{"compound": "In3Sn", "space_group": "Pm-3m", "system": "(111) surface, 8.1 Å film", "method": "HSE06", "remark": "doubtful", "mean density of states in a window of roughly ±0.2 eV centred on EF [states/eV per atom]": 0.334}
{"compound": "orthorhombic NiRh4", "space_group": "Immm", "method": "MS0", "mean density of states in a window of roughly ±0.2 eV centred on EF [states/eV per atom]": 1.290}